1. MoPd2Ge3 (Pmc2_1, No. 26): r2SCAN+SOC density of electronic states g(E) within roughly 0.4 eV on either side of the Fermi level 0.294 states/eV per atom
2. Nb6VPt (I4/mmm, No. 139): r2SCAN meta-GGA density of electronic states g(E) within roughly 0.2 eV on either side of the Fermi level 0.823 states/eV per atom
3. NbVP (P31m, No. 157): DFT-LDA density of electronic states g(E) within roughly 0.4 eV on either side of the Fermi level 0.645 states/eV per atom
4. Sc5FeZn4 (P4/mmm, No. 123): r2SCAN meta-GGA density of electronic states g(E) within roughly 0.4 eV on either side of the Fermi level 0.693 states/eV per atom
5. RbTlS (C2/m), (110) surface, 4.2 Å film: GGA-PBEsol calculated energy gap 1.79 eV
6. Li2VGeO5 (P4/nmm, No. 129): HSE06 hybrid DFT (remark: doubtful) calculated largest E_g near the Fermi energy 3.501 eV
7. Pt4Ag(001) surface (C2/m, No. 12), 12.0 Å film: GGA-PBEsol E_vac − E_F 5.79 eV
8. AuCuAl (Ama2, No. 40): optPBE-vdW (remark: doubtful) density of electronic states g(E) within roughly 0.4 eV on either side of the Fermi level 0.258 states/eV per atom
9. Ta3Te4(0001) surface (P6_3/m, No. 176), 7.1 Å film: HSE06 hybrid DFT calculated energy gap 0.00 eV
10. TiMnTe4 (P-3m1, No. 164), neutral Ti monovacancy, 24-atom cell: DFT-LDA density of electronic states g(E) within roughly 0.4 eV on either side of the Fermi level 0.650 states/eV per atom, spin polarisation near the Fermi level -11.20 %, net spin magnetic moment per cell 11.38 μ_B, maximum local spin moment 3.058 μ_B
11. Sc2O(11-20) surface (P-3m1, No. 164), 8.0 Å film: r2SCAN meta-GGA density of electronic states g(E) within roughly 0.2 eV on either side of the Fermi level 0.958 states/eV per atom
12. Tl2HgSiSe4 (I-42m, No. 121), neutral Si monovacancy, 32-atom cell: r2SCAN meta-GGA calculated largest E_g near the Fermi energy 0.973 eV, calculated energy of the lowest unoccupied state relative to the highest occupied state 0.973 eV
13. Mg3La3AuIn2 (P31m, No. 157), neutral In monovacancy, 27-atom cell: HSE06 hybrid DFT density of electronic states g(E) within roughly 0.4 eV on either side of the Fermi level 0.630 states/eV per atom
14. CaMo2O4 (Cmcm, No. 63), neutral O interstitial, 42-atom cell: HSE06 hybrid DFT density of electronic states g(E) within roughly 0.4 eV on either side of the Fermi level 0.145 states/eV per atom
15. MgInBi (F-43m, No. 216): HSE06 hybrid DFT (remark: doubtful: it includes the strain energy of another functional's geometry) enthalpy of formation -0.12 eV atom⁻¹
16. VMoNbS6, neutral S monovacancy (next to 1 Nb and 2 V) in a sheet, 27-atom cell, from the pure elements: PET-OMat-S (machine-learned potential) E_f 1.83 eV